Q: What does PBE give for the (0001) surface of trigonal Te (P3121) (9.9 Å film)?
A: The work function Φ is 4.50 eV.
In the lab, Te (A8, P3121) shows a work function of 4.73 eV (thermionic).

Q: What does LDA give for an atomically thin sheet of monoclinic niobium tungsten sulfide (NbWS4) (Pm, #6) (1 layer)?
A: The work function Φ is 6.17 eV.

Task: estimate the LDA result for the (1 0 1) face of tetragonal hafnium silicide (Hf2Si) (I4/mcm, #140) (8.0 Å film).
Answer: work function Φ 3.74 eV

Task: estimate the PBEsol result for the (10-10) surface of NiAs-type NiBi (P63/mmc) (3.6 Å film).
Answer: work function Φ 4.56 eV

Q: What does PBEsol give for rock-salt HfN(0 0 1) surface (4.5 Å film)?
A: The work function Φ is 2.93 eV.
Experimentally, HfN (Fm-3m) has a work function of 3.7 eV.

Q: What does PBEsol give for trigonal Au-Cu-Sn compound AuCuSn2(11-20) surface (P-3m1, #164) (8.6 Å film)?
A: The work function Φ is 4.51 eV.

Task: estimate the PBE result for tetragonal CuBiSeO(1 0 0) surface (P4/nmm, #129) (5.9 Å film).
Answer: work function Φ 3.98 eV

Q: What does PBE give for the (1 0 0) face of orthorhombic titanium molybdenum ruthenium nitride (TiMo2RuN2) (Imm2, #44) (4.2 Å film)?
A: The work function Φ is 3.86 eV.

Q: What does r2SCAN give for the (1 0 0) face of tetragonal calcium palladium silicide (CaPd2Si2) (I4/mmm, #139) (4.2 Å film)?
A: The work function Φ is 4.06 eV.

Q: What does PBEsol give for the (001) surface of CrB (Cmcm) (10.1 Å film)?
A: The work function Φ is 4.81 eV.
As measured, CrB (Cmcm) has a work function of 3.02 eV (extrapolated to 0 K from linear high-temperature dependence).

Q: What does LDA give for the (110) surface of B2 CoFe (Pm-3m) (4.0 Å film)?
A: The work function Φ is 3.97 eV.

Task: estimate the PBE result for rhombohedral Pb2SSe(11-20) surface (R-3m, #166) (6.4 Å film).
Answer: work function Φ 4.14 eV

Q: What does PBEsol give for rhombohedral ZrSiC2(11-20) surface (R3m, #160) (4.9 Å film)?
A: The work function Φ is 3.65 eV.

Task: estimate the PBEsol result for an atomically thin sheet of hafnium tin selenide (HfSnSe4).
Answer: work function Φ 5.91 eV

Task: estimate the LDA result for L10 FeNi(1 1 0) surface (7.0 Å film).
Answer: work function Φ 4.60 eV

Task: estimate the PBE result for tetragonal Sc-Ag compound ScAg2(0 0 1) surface (I4/mmm, #139) (9.0 Å film).
Answer: work function Φ 4.41 eV